AlMn6LuGe5 (space group P-6m2), (10-10) surface by DFT (r2SCAN) → surface energy 1.3 J/m2
FeCrAs2 (space group Pnnm), (010) surface by DFT (r2SCAN) (remark: perhaps lowered by a distortion) → surface energy 1.0 J/m2
Pb3Sr7N2 (space group Pmna), (021) surface by DFT (r2SCAN) → surface energy 0.7 J/m2
NiSiO3 (space group C2/c), (010) surface by r2SCAN+U → surface energy 1.2 J/m2